| Formula | Space group | Case | Theory | WF [eV] |
|---|---|---|---|---|
| B2 La1 Rh3 | P6/mmm | (10-11) surface plane, top layer Rh, then B | r²SCAN | 3.7 |
| HoCo3Cu2 | P6/mmm | (10-11) surface, ending in HoCo2 over Cu | r²SCAN | 3.8 |
| rocksalt LaSe | Fm-3m | (111) surface plane, top layer La, then Se | r2SCAN+rVV10 | 3.4 |
| Bi6 Ca1 La1 | P4/mmm | (112) surface plane, top layer Bi6 Ca1 La1, then Bi6 Ca1 La1 | r2SCAN+rVV10 | 4.0 |
| Ga4As3N | P-43m | (111) surface, ending in half a plane of Ga over As3N | r²SCAN | 5.6 |
| C4 Hf1 Ta5 | C2/m | (001) surface plane, top layer half a layer of Ta, then Ta and C | r²SCAN | 3.4 |
| Sb1 Tb1 Zr1 | I4/mmm | (101) surface plane, top layer half a layer of Tb, then Sb | r2SCAN+rVV10 | 3.5 |
| Ag2 Hg1 S2 Sn1 Te2 | Fmm2 | (010) surface plane, top layer HgSnS2, then Ag2Te2 | r2SCAN+rVV10 | 5.3 |
| Cu9 La2 Mn3 P7 | P-6 | (11-20) surface plane, top layer Mn (out of MnCu), then P | r²SCAN | 3.6 |
| Al4 C5 Hf2 | R-3m | (10-11) surface plane, top layer Al, then C, Al, C and Al | r²SCAN | 4.8 |
| Ca2Pd3In | R-3m | (10-11) surface, ending in Pd over Ca | r²SCAN | 3.2 |
| Mg2 Pd3 Sn1 | P-3m1 | (0001) surface plane, top layer half a layer of Pd, then Mg, Pd and Mg | r²SCAN | 4.0 |
| Rh3 Te4 | C2/m | (001) surface plane, top layer Te, then Rh | r²SCAN | 5.1 |
| La1 Rh1 Sn2 | Cmcm | (001) surface plane, top layer half a layer of LaSn2, then Sn | r²SCAN | 3.8 |
| Al1 Pd1 Tm1 | Pnma | (001) surface plane, top layer Tm, then Pd | r²SCAN | 3.4 |
| Eu1 P2 Rh2 | I4/mmm | (103) surface plane, top layer Rh, then P | r²SCAN | 3.5 |
| Au1 La2 | Pnma | (101) surface plane, top layer half a layer of La, then La | r²SCAN | 2.8 |
| B2 Mo2 Ni1 | Immm | (001) surface plane, top layer NiB2, then Mo | r²SCAN | 5.1 |
| Cu4Ti7S16 | R3m | (0001) surface, ending in half a plane of Cu over Cu, 4 S, 3 Ti, 4 S and Ti | r²SCAN | 4.9 |
| Pd1 Ti8 Zn3 | P4/mmm | (001) surface plane, top layer Zn, then Ti, Ti, Zn, Ti and Ti | r²SCAN | 3.9 |
| Au6 In4 Sr1 | P-6 | (10-10) surface plane, top layer half a layer of Au, then Au, In, In, Au, Au and Sr | r²SCAN | 4.3 |
| Cr4 Hf1 Ta1 | F-43m | (110) surface plane, top layer 2 Cr, then HfTaCr2 | r²SCAN | 4.0 |
| Heusler YPd2Sn | - | (110) surface plane, top layer YPd2Sn, then YPd2Sn | r²SCAN | 3.5 |
| Al1 Fe6 Si1 | P4/mmm | (001) surface plane, top layer 2 Fe, then FeAl | r²SCAN | 4.7 |
| P1 V2 | Pnma | (100) surface plane, top layer half a layer of P, then V | r²SCAN | 4.5 |
| P1 Pt1 Tm1 | P-6m2 | (10-11) surface plane, top layer P, then Tm | r²SCAN | 4.1 |
| Co2 Er1 Si2 | I4/mmm | (103) surface plane, top layer Co, then Si | r²SCAN | 4.2 |
| Ni4 Zn1 Zr1 | F-43m | (110) surface plane, top layer 2 Ni, then ZrNi2Zn | r²SCAN | 4.3 |
| Ag1 Au1 Ba2 P2 | P-6m2 | (10-11) surface plane, top layer Ag, then P | r2SCAN+rVV10 | 3.8 |
| Ni1 Sc1 Sn1 | P-62m | (11-20) surface plane, top layer 2 Sc, then Sn | r²SCAN | 3.7 |
| B2 Cr1 Ir5 Mg2 | P4/mbm | (110) surface plane, top layer MgIr2, then B | r²SCAN | 4.8 |
| cubic perovskite BaMoO3 | Pm-3m | (111) surface, ending in Mo over BaO3 | r²SCAN | 2.8 |